Computed values

1. Cs2HgCd4SnSe8 in C2/c, temperature: 300, mass of: Hg, mass: 112.4: Boltzmann equation in r²SCAN+rVV10, with Hg's mass set to 112.4 mean lattice thermal conductivity at 300 K by the Boltzmann equation in r2SCAN, with one element's mass changed 0.28 W/(m K), lattice thermal conductivity in its best direction at 300 K by the Boltzmann equation in r2SCAN, with one element's mass changed 0.30 W/(m K), lattice thermal conductivity in its worst direction at 300 K by the Boltzmann equation in r2SCAN, with one element's mass changed 0.23 W/(m K), ratio of the best direction's lattice thermal conductivity to the worst's at 300 K by the Boltzmann equation in r2SCAN, with one element's mass changed 1.32, mean lattice thermal conductivity with one isotope of each element at 300 K by the Boltzmann equation in r2SCAN, with one element's mass changed 0.28 W/(m K), mean width of the phonons, as a share of their frequency, at 300 K by the Boltzmann equation in r2SCAN, with one element's mass changed 7.65 %